Crystal; Symmetry; Method; Result
K2TlNpO6; Fm-3m; r²SCAN; E_form -2.06 eV atom⁻¹
orthorhombic silver aluminum ditelluride; Pmn2_1; r2SCAN + SOC; "magnitude of the valence-band spin splitting 0.00 meV; spin-splitting parameter α of the valence band 0.24 eV Å; conduction-band spin splitting 0.00 meV; CB spin-splitting coefficient α 0.40 eV Å"